Computed values

Crystal & System & Functional & Remark & Result \\
\hline
zincblende InP & H–C defect pair ($\mathrm{H_{i}}$–$\mathrm{C_{P}}$), charge 0, atom: In with 1 C at 2.22 Å and 3 P at 2.58 to 2.60 Å, 2.2 Å from the defect & r2SCAN ΔSCF & such values missed their lab check, which had only other elements; one k-point can split like atoms by about 0.3 eV & In 3d core-electron binding energy shift (ΔCEBE) relative to the pristine lattice -0.23 eV; initial-state term of ΔE$_{B}$(In 3d) (defective minus perfect crystal) -0.29 eV; final-state contribution to the In 3d core-level shift relative to the perfect crystal 0.06 eV \\
amorphous In-Zn oxide (In:Zn = 1:5) & In atom (with a share of the trapped electrons; neighbours O at 2.06, 2.15 and 2.33 Å; nearest metal Zn at 2.61 Å; 5.18 Å from the defect) at interstitial H (charge -1; as a hydroxyl; nearest metals Zn at 2.3 Å, Zn at 2.3 Å, Zn at 2.5 Å, Zn at 2.5 Å and In at 2.6 Å) & r2SCAN ΔSCF & not checked against measurements; a learned potential made the glass; it may ionize in a larger cell; metals trap two of the electrons, and in HSE06 such forms are almost never as stable as charge +1; without the cell's charged background, about 0.2 eV higher per unit of positive charge & In 3d XPS binding energy shift vs. the mean over In atoms in the defect-free film -0.59 eV \\
amorphous In-Zn-O with In:Zn = 1:1 & In atom (with a share of the trapped electrons; neighbours O at 2.15, 2.28, 2.28 and 2.30 Å; nearest metal In at 2.96 Å; 5.11 Å from the defect) at interstitial H (charge -1; as a hydroxyl; nearest metals Zn at 2.6 Å, Zn at 2.6 Å, In at 2.7 Å, In at 2.7 Å and Zn at 3.0 Å) & HSE06 ΔSCF on r2SCAN geometries & not checked against measurements; a learned potential made the glass; it may ionize in a larger cell; metals trap two of the electrons, and in HSE06 such forms are almost never as stable as charge +1; includes a lasting rearrangement of the glass; without the cell's charged background, about 0.2 eV higher per unit of positive charge & In 3d XPS binding energy shift vs. the mean over In atoms in the defect-free film 0.04 eV \\
amorphous oxide with a metal composition of In:Ga:Zn = 1:4:1 & In atom (with a share of the trapped electrons; neighbours O at 2.22, 2.31, 2.32 and 2.45 Å; nearest metal In at 2.84 Å; 3.53 Å from the defect) at interstitial H (charge -1; as a hydroxyl; nearest metals Zn at 2.7 Å, In at 2.7 Å, In at 3.1 Å, Zn at 3.2 Å and Ga at 3.3 Å) & LAK ΔSCF on r2SCAN geometries & not checked against measurements; a learned potential made the glass; metals trap two of the electrons, and in HSE06 such forms are almost never as stable as charge +1; without the cell's charged background, about 0.2 eV higher per unit of positive charge & In 3d XPS binding energy shift vs. the mean over In atoms in the defect-free film -0.06 eV \\
amorphous In-Zn-O with In:Zn = 2:1 & In atom (neighbours O at 2.03, 2.07, 2.15, 2.21 and 2.33 Å; nearest metal In at 3.10 Å; 2.47 Å from the defect) at an O vacancy (charge +2; the missing O was bonded to 3 In; nearest metals In at 1.9 Å, In at 2.2 Å, In at 2.5 Å, In at 3.0 Å and In at 3.2 Å) & HSE06 ΔSCF on r2SCAN geometries & not checked against measurements; a learned potential made the glass; without the cell's charged background, about 0.2 eV higher per unit of positive charge & In 3d XPS binding energy shift vs. the mean over In atoms in the defect-free film 0.25 eV \\
amorphous oxide with a metal composition of In:Ga:Zn = 2:3:1 & In atom (neighbours O at 2.15, 2.20, 2.21, 2.21 and 2.45 Å; H at 1.83 Å; nearest metal In at 3.00 Å; 1.83 Å from the defect) at an O vacancy holding two H (charge 0; as two H on metals; the missing O was bonded to 1 In and 2 Ga; nearest metals Ga at 1.8 Å, In at 2.2 Å, Ga at 2.4 Å, Ga at 3.4 Å and Ga at 3.8 Å) & r2SCAN ΔSCF & not checked against measurements; a learned potential made the glass & In 3d XPS binding energy shift vs. the mean over In atoms in the defect-free film 0.14 eV \\
amorphous In-Ga-Zn oxide (In:Ga:Zn = 2:1:1) & In atom (neighbours O at 2.09, 2.13, 2.15, 2.19 and 2.22 Å; H at 1.83 Å; nearest metal Zn at 2.85 Å; 1.83 Å from the defect) at interstitial H (charge -1; as H on metal; nearest metals In at 1.8 Å, In at 1.9 Å, Zn at 2.7 Å, Zn at 3.0 Å and In at 3.2 Å) & HSE06 ΔSCF on r2SCAN geometries & not checked against measurements; a learned potential made the glass; usually not the lowest form at this charge; without the cell's charged background, about 0.2 eV higher per unit of positive charge & In 3d XPS binding energy shift vs. the mean over In atoms in the defect-free film -0.57 eV \\
amorphous oxide with a metal composition of In:Ga:Zn = 2:1:2 & In atom (with a share of the trapped electrons; neighbours O at 2.09, 2.16 and 2.19 Å; nearest metal Zn at 2.71 Å; 2.82 Å from the defect) at an O vacancy holding one H (charge -1; as H on metal; the missing O was bonded to 1 Ga and 3 Zn; nearest metals Zn at 1.7 Å, Ga at 2.1 Å, Zn at 2.5 Å, Zn at 2.8 Å and In at 2.8 Å) & r2SCAN ΔSCF & not checked against measurements; a learned potential made the glass; it may ionize in a larger cell; metals trap two of the electrons, and in HSE06 such forms are almost never as stable as charge +1; without the cell's charged background, about 0.2 eV higher per unit of positive charge & In 3d XPS binding energy shift vs. the mean over In atoms in the defect-free film -0.06 eV \\
amorphous In-Zn-O with In:Zn = 5:1 & In atom (with a share of the trapped electrons; neighbours O at 2.04, 2.12 and 2.29 Å; nearest metal In at 3.03 Å; 1.57 Å from the defect) at an O vacancy (charge 0; the missing O was bonded to 3 In; nearest metals In at 1.6 Å, In at 1.9 Å, In at 2.1 Å, In at 3.6 Å and In at 3.6 Å) & HSE06 ΔSCF on r2SCAN geometries & not checked against measurements; a learned potential made the glass & In 3d XPS binding energy shift vs. the mean over In atoms in the defect-free film 0.04 eV \\
amorphous oxide with a metal composition of In:Ga:Zn = 3:1:2 & In atom (neighbours O at 2.10, 2.20, 2.23, 2.24 and 2.25 Å; H at 1.96 Å; nearest metal Zn at 3.08 Å; 1.96 Å from the defect) at an O vacancy with one H 4.4 Å away (charge -1; as H on metal; the missing O was bonded to 3 In; the metals nearest to the vacant site are In at 1.5 Å, In at 2.2 Å, Ga at 2.5 Å, In at 2.7 Å and In at 3.5 Å) & LAK ΔSCF on r2SCAN geometries & not checked against measurements; a learned potential made the glass; it may ionize in a larger cell; metals trap two of the electrons, and in HSE06 such forms are almost never as stable as charge +1; includes a lasting rearrangement of the glass; without the cell's charged background, about 0.2 eV higher per unit of positive charge & In 3d XPS binding energy shift vs. the mean over In atoms in the defect-free film -0.07 eV \\
amorphous In-Zn oxide (In:Zn = 1:2) & nearest metal to an H on metal at interstitial H (charge -1) & LAK ΔSCF on r2SCAN geometries & not checked against measurements; a learned potential made the glass; without the cell's charged background, about 0.2 eV higher per unit of positive charge; most sites probably have a lower form & average In 3d chemical shift at 4 indium sites from the mean indium binding energy in the defect-free film -0.19 eV; min. ΔBE(In 3d) (4 In sites, vs. mean In BE of the defect-free film) -0.39 eV; maximum ΔE$_{B}$(In 3d) over 4 In-occupied sites, referenced to the mean for In in the defect-free film 0.12 eV \\
amorphous oxide with a metal composition of In:Ga:Zn = 3:2:1 & nearest metal to an H on metal at an O vacancy holding one H (charge +1) & r2SCAN ΔSCF & not checked against measurements; a learned potential made the glass; without the cell's charged background, about 0.2 eV higher per unit of positive charge; some sites include a lasting rearrangement of the glass & min. ΔBE(In 3d) (10 In sites, vs. mean In BE of the defect-free film) -0.25 eV; maximum ΔE$_{B}$(In 3d) over 10 In-occupied sites, referenced to the mean for In in the defect-free film 0.81 eV; ΔE$_{B}$(In 3d) averaged over the 4 sites with a first coordination shell of 4 O and 1 H, measured from the mean In value in the film without defects 0.22 eV; ΔE$_{B}$(In 3d) averaged over the 6 sites with a first coordination shell of 5 O and 1 H, measured from the mean In value in the film without defects 0.01 eV \\